PBE+U run on Pd₃IrEu₂Si₄ (C222, No. 21) finished: E_form = -0.78 eV atom⁻¹